Simulation summary

DFT (LDA) run on ZrCu2Ni2Ga (Imm2) (remark: doubtful: it includes the strain energy of another functional's geometry) finished: ΔEf = -0.33 eV per atom